Simulation summary

r2SCAN+rVV10 run on Rb3VS4 (Pnma) finished: stiffness matrix element C11 = 38.4 GPa, stiffness matrix element C12 = 16.6 GPa, stiffness matrix element C13 = 12.6 GPa, stiffness matrix element C22 = 29.1 GPa, stiffness matrix element C23 = 15.4 GPa, stiffness matrix element C33 = 36.5 GPa